zircon-type O4SiZr, defect pair of La incorporated on the Zr sublattice and Y incorporated on the Zr sublattice by PBE0 → transition level above valence band (0/-1) 0.84 eV, transition level above valence band (-1/-2) 1.18 eV
BClO7Tm4 (P21/c), Be incorporated on the B sublattice by HSE06 (remark: 4f levels left out) → transition level above valence band (+1/0) 0.99 eV, transition level below conduction band (+1/0) 5.54 eV, transition level above valence band (0/-1) 1.01 eV, transition level below conduction band (0/-1) 5.53 eV
α-quartz-type GaAsO4 (P3121), O vacancy, site 6c at 0.1 0.7 0.79 by r2SCAN with HSE06 band edges (remark: further charges may be stable) → transition level above valence band (+2/0) 2.56 eV, transition level below conduction band (+2/0) 2.85 eV
Gd2S3-type Y2O3 (Pnma), Zr on Y's site, site 4c at 0.26 0.25 0.95 by HSE06 (remark: further charges may be stable) → transition level above valence band (+1/0) 4.26 eV, transition level below conduction band (+1/0) 0.02 eV
rhombohedral B4C (R-3m), N incorporated on the C sublattice, site 6c at 0 0 0.11 by HSE06 → transition level above valence band (+1/0) 1.49 eV, transition level below conduction band (+1/0) 1.04 eV
HfO2 (Pca21), defect pair of Al incorporated on the Hf sublattice and Y incorporated on the Hf sublattice by r2SCAN (remark: the host may rearrange around Al_Hf–Y_Hf(+2); the host may rearrange around Al_Hf–Y_Hf(+1)) → transition level above valence band (+2/+1) -0.17 eV
hexagonal F3MgRb (P63/mmc), vacant Rb site, site 4f at 1/3 2/3 0.1 by HSE06 (remark: further charges may be stable) → transition level above valence band (0/-1) 0.90 eV, transition level below conduction band (0/-1) 8.39 eV
YGaS3 (Ama2), F on S's site, site 4b at 0.25 0.39 0.71 by HSE06 → transition level above valence band (+1/0) 1.97 eV, transition level below conduction band (+1/0) 0.87 eV, transition level above valence band (0/-1) 2.09 eV, transition level below conduction band (0/-1) 0.76 eV
Sr7GeN6 (Pbcn), interstitial Sr by r2SCAN with HSE06 band edges (remark: further charges may be stable) → transition level above valence band (+2/+1) 2.10 eV, transition level below conduction band (+2/+1) 0.05 eV, transition level above valence band (+1/0) 2.14 eV, transition level below conduction band (+1/0) 0.01 eV
ordered SiSe0.5S1.5 (Cm), F incorporated on the Se sublattice by HSE06 → transition level above valence band (+1/0) 1.37 eV, transition level below conduction band (+1/0) 2.12 eV, transition level above valence band (0/-1) 2.44 eV, transition level below conduction band (0/-1) 1.05 eV
KO13P4Ta (P212121), Tm incorporated on the K sublattice by HSE06 (remark: further charges may be stable; 4f levels left out) → transition level above valence band (+2/+1) 4.52 eV, transition level below conduction band (+2/+1) 0.91 eV
ordered Ba0.5Sr0.5O (R-3m), Fe incorporated on the Sr sublattice by HSE06 → transition level above valence band (+2/+1) 0.70 eV, transition level below conduction band (+2/+1) 3.30 eV, transition level above valence band (+1/0) 2.31 eV, transition level below conduction band (+1/0) 1.69 eV